crystal & symmetry & functional & remark & result \\
\hline
KTaSe3 & P21 & DFT (r2SCAN) & - & volume 28.5 Å³ per atom \\
lithium cadmium selenide (Li$_6$CdSe$_4$) & P-42m, No. 111 & HSEsol & - & net magnetization 0.00 Bohr magnetons per atom \\
Cr$_7$Se$_9$Cl$_3$ & P1, No. 1 & DFT (r2SCAN) & - & density 4.75 g cm⁻³; signed distance to the hull of all other phases (positive above) 30 meV per atom; energy of cohesion 3.65 eV atom⁻¹ \\
Cu$_2$ZnGeTe$_4$ & I-42m, No. 121 & HSEsol & - & E$_f$ -0.28 eV atom⁻¹ \\
Sr$_4$SbI$_5$ & Cmmm, No. 65 & hybrid DFT (HSE06) & - & calculated electronic band gap 2.16 eV \\
thulium scandium arsenide (Tm$_2$ScAs$_2$) & P4/mbm, No. 127 & DFT-PBE & 4f moments left out & net magnetization 0.00 Bohr magnetons per atom \\
hafnium iron germanide (HfFeGe) & P-62m, No. 189 & DFT (r2SCAN) & - & E$_f$ -0.54 eV atom⁻¹ \\
ordered Na$_{0.5}$Li$_{0.5}$AlSe$_2$ & Pm, No. 6 & HSEsol & - & calculated electronic band gap 2.81 eV \\
cesium aluminum fluoride (Cs$_3$Al$_2$F$_9$) & R3m, No. 160 & DFT (LDA) & - & E$_f$ -3.53 eV atom⁻¹ \\
KGeCl3 & P212121 & r2SCAN+rVV10 & - & E$_f$ -1.54 eV atom⁻¹ \\
zirconium chromium silicide (ZrCrSi) & P4/nmm, No. 129 & DFT-PBE & - & highest magnetic moment on any atom 1.70 μB; saturation magnetization 0.00 T; Fermi-level spin polarization magnitude 0.0 %; energy advantage of parallel spin alignment over the best alternative arrangement -49.6 meV per magnetic atom \\
europium aluminum tantalum oxide (Eu$_2$AlTaO$_6$) & Fm-3m, No. 225 & hybrid DFT (HSE06) & - & E$_f$ -3.14 eV atom⁻¹ \\